- hydroxylated α-cristobalite SiO2(101) (single silanols, 4.9 OH/nm²), reaction Ta-O-H* + InMe3 → Ta-O-InMe2* + CH4 (next cycle's ligand exchange; following O-H* + TaCl5 → O-TaCl4* + HCl and then O-TaCl4* + H2O → O-TaCl3(OH)* + HCl and then O-TaCl3(OH)* + H2O → O-TaCl2(OH)2* + HCl and then O-TaCl2(OH)2* + H2O → O-TaCl(OH)3* + HCl and then O-TaCl(OH)3* + H2O → O-Ta(OH)4* + HCl; the grafted Ta is bonded to one O and one OH of the surface), computational cell spanning 1.63 nm^2: RPBE//r²SCAN+rVV10 (remark: r2SCAN+rVV10 missed its lab check on barriers) activation barrier (from the adsorbed state) 0.54 eV, transition-state energy (relative to the separated reactants) 0.54 eV, reverse barrier (from the adsorbed products) 1.86 eV